DFT results

KNa2P3O6N3H3·2H2O (P-1) by r²SCAN → hole mass (at 5° from [110]) 33 m_e